DFT results

compound & space group & case & theory & remark & result \\
\hline
gas-phase dissociative electron attachment e⁻ + In(C5Me5)Me → In(C5Me5) + CH3⁻ & - & - & PBE0-D3(BJ)//ωB97X-D3(BJ) & not checked against measurements & thermochemical threshold at 0 K 0.41 eV \\
w-Ga$_{0.75}$Sc$_{0.25}$N:Gd with Gd at 8.33% of cation sites & - & stress-free, Ga$_{32}$Sc$_{12}$Gd$_{4}$N$_{48}$ SQS supercell, one configuration, monodomain & DFT (r2SCAN) & not checked against measurements & C11 265 GPa; C12 137 GPa; C13 116 GPa; C33 228 GPa; C44 73 GPa \\
reaction Co(iPr-dad)2* → Co(iPr-dad)* + iPr-dad* on Si-terminated CoSi2(111) precovered with 4.0 I per nm² & - & 1.49 nm² cell, iPr-dad: 1,4-diisopropyl-1,4-diazabutadiene & optB88-vdW//rev-vdW-DF2 & the same calculation in rev-vdW-DF2 missed its lab check on clean surfaces' barriers; the path may rise further; only an estimate, as no saddle converged & transition-state energy relative to the adsorbed reactant 1.67 eV; E$_{TS}$ relative to the gas-phase reactant 0.00 eV \\
isolated neutral Be–Y atom pair & - & pair energy minus the sum of the isolated-atom energies, lowest state found & scalar-relativistic PBE0 & not checked against measurements & potential energy of interaction with the atoms 0.8 Å apart 91.58 eV; potential energy of interaction with the atoms 0.9 Å apart 59.50 eV; potential energy of interaction with the atoms 1 Å apart 38.58 eV; potential energy of interaction with the atoms 1.1 Å apart 25.13 eV; potential energy of interaction with the atoms 1.2 Å apart 16.61 eV; potential energy of interaction with the atoms 1.3 Å apart 11.27 eV \\
N$_{2}$O* → N$_{2}$* + O* on EtCp-precovered Ru(0001) (1.9 EtCp/nm²) & - & surface cell area 1.59 nm² & rev-vdW-DF2 & the barrier may be too high, as the path starts above the reactants' lowest state; the saddle has no imaginary mode on a rigid slab; the saddle is mainly another motion than the bond's breaking & stretched N-O bond length in the TS geometry (bond breaking) 1.34 Å; net QTAIM charge on the adsorbate in the transition state -1.04 e; ZPVE correction to the forward barrier height -0.01 eV \\
the reaction Mo(C6H6)(CO)2* → Mo(CO)2* + C6H6* on Mo(110) & - & - & optB88-vdW//rev-vdW-DF2 & this method puts whole depositions too far uphill & surface reaction energy ΔE, each adsorbate in its own cell -0.03 eV \\
bare W(110) against amorphous Si$_{3}$N$_{4}$ having 4.3 NH$_{2}$ and 4.3 NH sites per nm² & - & initial uptake of bis(tert-butylimido)bis(dimethylamido)molybdenum after the inhibitor (dimethylamino)trimethylsilane (100 Pa; a full layer wherever it stays), precursor pressure of 10 Pa & transition-state theory on r²SCAN+rVV10 (no better than guessing on published processes) & this method missed its lab check on sticking probabilities; first steps on ideal surfaces, not a film's selectivity; one patch of a glass that a learned potential made; the slab has a lower form; this approach missed its lab check on selectivity; uptake on W(110) may be too low & log10 of the uptake selectivity for W(110) over Si$_{3}$N$_{4}$ (ratio of rates) at 150 °C -23.3; log10 of the uptake selectivity for W(110) over Si$_{3}$N$_{4}$ (ratio of rates) at 250 °C -19.2 \\
thermal ALD cycle Ta(CH$_{3}$O)$_{5}$ → purge → Al(CH$_{3}$)$_{3}$ → purge → H$_{2}$ → purge for Al$_{3}$Ta on the Al-terminated (110) surface of Al$_{3}$Ta & - & doses: 10 Pa for 2 s then 100 Pa for 10 s then 100 Pa for 10 s, with 5 s purges & a mean-field microkinetic model on r²SCAN+rVV10//rev-vdW-DF2 (worse than guessing on published processes) & this model missed its lab check; the model has no sink for the precursor's carbon, so any that stays limits growth; saturation is unsure, as dense layers rebuild the surface; no growth of Al3Ta, with solid C favoured; that may be false, as this functional puts deposition too far uphill; the co-reactant alone keeps depositing its own metal; not yet steady & net Al GPC at 300 °C 0.76 atoms/nm²; net Ta GPC at 300 °C 0.00 atoms/nm² \\
the gas-phase dissociative ionization e⁻ + ScHCl2 → ScHCl + Cl⁺ + 2 e⁻ & - & - & r²SCAN-D4//ωB97X-D3(BJ) & not checked against measurements & thermochemical threshold at 0 K 18.29 eV \\
the gas-phase dissociation Ge(O)H⁺ (rearranged) → GeH + O⁺ & - & - & ωB97M-V//ωB97X-D3(BJ) & not checked against measurements & fragmentation energy at 0 K 12.80 eV \\
wurtzite gallium(III) nitride & P6$_{3}$mc, no. 186 & lithium–lithium complex (Li$_{\mathrm{i}}$–Li$_{\mathrm{Ga}}$), charge -1, Cs symmetry, local vibrational mode: the 2nd highest of 9 found about its light atoms, mainly a stretch of N-Li & DFT (r2SCAN) & further local modes may be missing; may lie within the host's longitudinal optical band & harmonic frequency 772 cm-1; harmonic wavenumber (⁶Li in place of ⁷Li at both of the defect's Li) 782 cm-1; harmonic frequency ω with nitrogen-15 substituted for one nitrogen-14 atom at a distance of 1.90 Å from the defect's lithium 760 cm-1 \\
solid Cu(C7H10)(C5F7O2) (C7H10 has SMILES C=C(C)C#CCC, C5F7O2 has SMILES O=C(C(F)=C([O-])C(F)(F)F)C(F)(F)F) & - & P21/c molecular crystal with 4 formula units in the primitive unit cell & r²SCAN+rVV10//rev-vdW-DF2 & the same calculation in rev-vdW-DF2 missed its lab check on differences between like compounds & static-lattice sublimation energy 127.4 kJ mol⁻¹; subl. enthalpy (298 K) 122.4 kJ mol⁻¹ \\